NiSi in Pnma, no. 62, Cl(i) defect; PBEsol + defect scattering theory (remark: not checked against measurements; a host atom left its site as it relaxed; another form has nearly the same energy); orientationally averaged specific residual resistivity (dilute limit) 33.1 μΩ cm per at.%
Nb in Im-3m, no. 229, off-center substitutional Ar at the Nb site; LAK + defect scattering theory; residual resistivity increase per at.% of defects, dilute limit 7.22 μΩ cm per at.%
Al3Ta in I4/mmm, no. 139, Ta(Al) defect, Al site (2b) in the TiAl3-type structure; r2SCAN + defect scattering theory (remark: not checked against measurements; only the initial slope, as a whole at.% may add far less; may not be converged with the cell's size; spin-orbit coupling would change it); orientationally averaged specific residual resistivity (dilute limit) 80.4 μΩ cm per at.%; residual resistivity increase per at.% of defects along [100], dilute limit 93.3 μΩ cm per at.%; dilute-limit defect resistivity per at.% for current along c 54.5 μΩ cm per at.%
CoSi in P213, no. 198, off-center substitutional F at the Co site; LAK + defect scattering theory (remark: not checked against measurements; only the initial slope, as a whole at.% may add far less; may not be converged with the cell's size); residual resistivity increase per at.% of defects, dilute limit 995 μΩ cm per at.%
PtAl in P213, off-center C on Al's site; RPBE + defect scattering theory (remark: not checked against measurements; only the initial slope, as a whole at.% may add far less; spin-orbit coupling would change it); residual resistivity increase per at.% of defects, dilute limit 56.6 μΩ cm per at.%
Al in Fm-3m, no. 225, P(Al) defect; PBEsol + defect scattering theory; residual resistivity increase per at.% of defects, dilute limit 1.95 μΩ cm per at.%
Al2Ti in Cmmm, no. 65, off-center substitutional Cl at the Ti site, in the setting with a < b; RPBE + defect scattering theory (remark: not checked against measurements); orientationally averaged specific residual resistivity (dilute limit) 56.8 μΩ cm per at.%
CuAl in C2/m, no. 12, Cl(i) defect, lattice parameter β = 125 deg; PBEsol + defect scattering theory (remark: not checked against measurements; a host atom left its site as it relaxed); orientationally averaged specific residual resistivity (dilute limit) 20.2 μΩ cm per at.%